formula & case & functional & shortest bond length Ga-N [Å] & longest bond length Ga-N [Å] & bond length Ga-Cl (to the adsorbate) [Å] \\
\hline
bare (10$\bar{1}$0) face of GaN & surface Ga atom (bonded to 3 N, and to Cl of the adsorbate; 0.1 Å below the adsorbate-free surface's top heavy atom; one of 2 alike) beside intact adsorbed ZrCl4, adsorbed at a surface density of 1.01 × 10¹⁴ per cm² & r²SCAN+rVV10 & 1.89 & 1.95 & 2.34 \\